Computed values

C15H12ClN3O5 [P21] | r²SCAN+rVV10 shifted to the HSE06 gap | theoretical onset above band gap 0.01 eV | onset of direct absorption at 10 per μm 2.45 eV | direct absorption at 589 nm 0.00 per μm | efficiency of an ideal solar cell 0.5 μm thick by direct absorption 14.0 %